Computed values

Crystal	Case	Method	Remark	Result
non-crystalline SiO₂ with 4.1 surface OH groups per square nanometer	reaction O-[C4H12NSi]* + CoCp2 → O-Co(C5H5)* + [C4H12NSi]C5H5 (CoCp2 = bis(cyclopentadienyl)cobalt) at a full inhibitor layer of bis(dimethylamino)dimethylsilane (bound by SiMe2(NMe2)2 + H* → SiC4H12N* + C2H7N; 2.1 per nm²), 1.45 nm² cell, gas at 10 Pa	transition-state theory on HSE06-D3(BJ)//r2SCAN+rVV10	not checked against measurements; from a constrained structure, not a true saddle; its electronic state is in doubt; one patch of a glass that a learned potential made; the final products' energy is unknown; the slab has a lower form; with estimated vibrations	log10 of the site-normalised net rate (s⁻¹) at 150 °C, parallel reactions not considered -40.0; log10 of the site-normalised net rate (s⁻¹) at 250 °C, parallel reactions not considered -32.5; log10 of the site-normalised net rate (s⁻¹) at 350 °C, parallel reactions not considered -27.4
a-Si₃N₄ slab terminated by NH₂ (4.3 nm⁻²) and NH (4.3 nm⁻²)	reaction N-H* + Ru(EtCp)2 → N-Ru(EtCp)* + EtCpH (Ru(EtCp)2 = bis(ethylcyclopentadienyl)ruthenium) at a full inhibitor layer of hexafluoroacetylacetone (enol) (bound by Hhfac + NH2* → C5HO2F6* + NH3; 1.7 per nm²), less one molecule per cell,, 1.16 nm² cell, gas at 10 Pa	transition-state theory on rev-vdW-DF2//r2SCAN+rVV10	not checked against measurements; its edge-sharing tetrahedra may be unusually reactive; one patch of a glass that a learned potential made; the slab has a lower form; with estimated vibrations	log10 of the site-normalised net rate (s⁻¹) at 150 °C, parallel reactions not considered -18.3; log10 of the site-normalised net rate (s⁻¹) at 250 °C, parallel reactions not considered -15.1; log10 of the site-normalised net rate (s⁻¹) at 350 °C, parallel reactions not considered -12.9
non-crystalline HfO₂ with 6.7 surface OH groups per square nanometer	reaction [C2H2N3]* + Hf(NMe2)4 → NMe2* + [C2H2N3]Hf(NMe2)3* (Hf(NMe2)4 = tetrakis(dimethylamido)hafnium) at a full inhibitor layer of 1,2,4-triazole (bound by triazole + OH* → C2H2N3* + H2O; 4.2 per nm²), less one molecule per cell,, 1.19 nm² cell, gas at 10 Pa	transition-state theory on ωB97M-V//r2SCAN+rVV10	not checked against measurements; from a constrained structure, not a true saddle; one patch of a glass that a learned potential made; the product can fall back, so it assumes a further step that takes 1 s; with estimated vibrations	log10 of the site-normalised net rate (s⁻¹) at 150 °C, parallel reactions not considered -10.0; log10 of the site-normalised net rate (s⁻¹) at 250 °C, parallel reactions not considered -12.0; log10 of the site-normalised net rate (s⁻¹) at 350 °C, parallel reactions not considered -13.4
bare W(110) surface	reaction Mo(CO)6 → Mo(CO)5* + CO* at a full inhibitor layer of bis(dimethylamino)dimethylsilane (bound by SiMe2(NMe2)2 → SiC4H12N* + C2H6N*; 1.3 per nm²), less one molecule per cell,, 1.48 nm² cell, gas at 10 Pa	transition-state theory on r2SCAN+rVV10	not checked against measurements; an unconfirmed saddle; with estimated vibrations	log10 of the site-normalised net rate (s⁻¹) at 150 °C, parallel reactions not considered 4.2; log10 of the site-normalised net rate (s⁻¹) at 250 °C, parallel reactions not considered 4.1; log10 of the site-normalised net rate (s⁻¹) at 350 °C, parallel reactions not considered 4.1
bare Ru(0001) surface	reaction Mo(NtBu)2(NMe2)2 → Mo(NtBu)(NMe2)2* + NtBu* (Mo(NtBu)2(NMe2)2 = bis(tert-butylimido)bis(dimethylamido)molybdenum), 1.57 nm² cell, gas at 10 Pa	transition-state theory on r2SCAN+rVV10	this method missed its lab check on sticking probabilities; other bonds change too; with estimated vibrations	log10 of the site-normalised net rate (s⁻¹) at 150 °C, parallel reactions not considered 4.2; log10 of the site-normalised net rate (s⁻¹) at 250 °C, parallel reactions not considered 4.1; log10 of the site-normalised net rate (s⁻¹) at 350 °C, parallel reactions not considered 4.1; log10 of the site-normalised net rate (s⁻¹) at 450 °C, parallel reactions not considered 4.0
bare Co(0001) surface	reaction Ru(EtCp)2 → Ru(EtCp)* + EtCp* (Ru(EtCp)2 = bis(ethylcyclopentadienyl)ruthenium) at a full inhibitor layer of butanal (bound by butanal → C4H7O* + ½ H2; 6.1 per nm²), 1.47 nm² cell, gas at 10 Pa	transition-state theory on r2SCAN+rVV10	not checked against measurements; a structure isn't fully relaxed; a surface atom is drawn up, over an unknown barrier; from a constrained structure, not a true saddle; the final products' energy is unknown; the top may be a constrained point on the way into the layer; with estimated vibrations	log10 of the site-normalised net rate (s⁻¹) at 150 °C, parallel reactions not considered -55.7; log10 of the site-normalised net rate (s⁻¹) at 250 °C, parallel reactions not considered -45.3; log10 of the site-normalised net rate (s⁻¹) at 350 °C, parallel reactions not considered -38.2
bare (100) face of TiN	reaction RuCp2 → C10H9Ru* + H* (by C-H scission, on the surface's metal atoms; RuCp2 = bis(cyclopentadienyl)ruthenium) at a full inhibitor layer of bis(dimethylamino)dimethylsilane (bound by SiMe2(NMe2)2 → SiC4H12N* + C2H6N*; 1.1 per nm²), 1.78 nm² cell, gas at 10 Pa	transition-state theory on r2SCAN+rVV10	not checked against measurements; assumes that the H is carried off; its electronic state is in doubt; with estimated vibrations	log10 of the site-normalised net rate (s⁻¹) at 150 °C, parallel reactions not considered -12.7; log10 of the site-normalised net rate (s⁻¹) at 250 °C, parallel reactions not considered -10.2; log10 of the site-normalised net rate (s⁻¹) at 350 °C, parallel reactions not considered -8.5
non-crystalline Al₂O₃ with 7.2 surface OH groups per square nanometer	reaction Mo(MeCp)(CO)2(NO) → Mo(MeCp)(CO)(NO)* + CO (Mo(MeCp)(CO)2(NO) = dicarbonyl(methylcyclopentadienyl)(nitrosyl)molybdenum) at a full inhibitor layer of (dimethylamino)trimethylsilane (bound by SiMe3(NMe2) + H* → SiC3H9* + C2H7N; 2.7 per nm²), less one molecule per cell,, 1.11 nm² cell, gas at 10 Pa	transition-state theory on HSE06-D3(BJ)//r2SCAN+rVV10	not checked against measurements; from a constrained structure, not a true saddle; one patch of a glass that a learned potential made; the slab has a lower form; the true top may be higher; with estimated vibrations	log10 of the site-normalised net rate (s⁻¹) at 150 °C, parallel reactions not considered -2.6; log10 of the site-normalised net rate (s⁻¹) at 250 °C, parallel reactions not considered -2.7; log10 of the site-normalised net rate (s⁻¹) at 350 °C, parallel reactions not considered -2.6
AlN(0001), with NH2 on three in four of the top Al atoms and NH3 on the rest, carrying the product of Ru(tmm)(CO)3 → Ru(tmm)(CO)2* + CO	reaction Ru(tmm)(CO)2* + H2 → Ru(tmm)(CO)2(H2) (which leaves the surface), 1.00 nm² cell, gas at 10 Pa	transition-state theory on optB88-vdW//r2SCAN+rVV10	not checked against measurements; the polar slab has an unscreened field; the precursor's own reaction is doubtful	log10 of the site-normalised net rate (s⁻¹) at 150 °C, parallel reactions not considered -4.1; log10 of the site-normalised net rate (s⁻¹) at 250 °C, parallel reactions not considered -2.5; log10 of the site-normalised net rate (s⁻¹) at 350 °C, parallel reactions not considered -1.3; log10 of the site-normalised net rate (s⁻¹) at 450 °C, parallel reactions not considered -0.4
Cu native-oxide surrogate, Cu₂O(100) with 5.6 bridging OH per square nanometer	reaction RuCpEt(CO)2 → C9H9O2Ru* + H* (by C-H scission; RuCpEt(CO)2 = dicarbonyl(cyclopentadienyl)(ethyl)ruthenium), 1.43 nm² cell, gas at 10 Pa	transition-state theory on optB88-vdW//r2SCAN+rVV10	r2SCAN+rVV10 missed its lab check on sticking probabilities; a by-product's leaving isn't counted; the product can fall back, so it assumes a further step that takes 1 s; with estimated vibrations	log10 of the site-normalised net rate (s⁻¹) at 150 °C, parallel reactions not considered -7.3; log10 of the site-normalised net rate (s⁻¹) at 250 °C, parallel reactions not considered -7.1; log10 of the site-normalised net rate (s⁻¹) at 350 °C, parallel reactions not considered -8.1; log10 of the site-normalised net rate (s⁻¹) at 450 °C, parallel reactions not considered -8.9
non-crystalline Ta₂O₅ with 4.7 surface OH groups per square nanometer	reaction O-[C4H12NSi]* + Hf(NMe2)4 → O-Hf(NMe2)3* + [C4H12NSi]NMe2 (Hf(NMe2)4 = tetrakis(dimethylamido)hafnium) at a full inhibitor layer of bis(dimethylamino)dimethylsilane (bound by SiMe2(NMe2)2 + H* → SiC4H12N* + C2H7N; 3.1 per nm²), less one molecule per cell,, 1.27 nm² cell, gas at 10 Pa	transition-state theory on HSE06-D3(BJ)//r2SCAN+rVV10	not checked against measurements; from a constrained structure, not a true saddle; one patch of a glass that a learned potential made; other bonds change too; the slab has a lower form; the true top may be higher; with estimated vibrations	log10 of the site-normalised net rate (s⁻¹) at 150 °C, parallel reactions not considered -17.5; log10 of the site-normalised net rate (s⁻¹) at 250 °C, parallel reactions not considered -15.4; log10 of the site-normalised net rate (s⁻¹) at 350 °C, parallel reactions not considered -14.0
bare Mo(110) surface	reaction MoO2Cl2 → MoO2Cl* + Cl* at a full inhibitor layer of acetic acid (bound by AcOH → C2H3O* + O* + ½ H2; 3.9 per nm²), 1.54 nm² cell, gas at 10 Pa	transition-state theory on optB88-vdW//r2SCAN+rVV10	not checked against measurements; the product can fall back, so it assumes a further step that takes 1 s; with estimated vibrations	log10 of the site-normalised net rate (s⁻¹) at 250 °C, parallel reactions not considered -6.5; log10 of the site-normalised net rate (s⁻¹) at 400 °C, parallel reactions not considered -5.8; log10 of the site-normalised net rate (s⁻¹) at 550 °C, parallel reactions not considered -7.3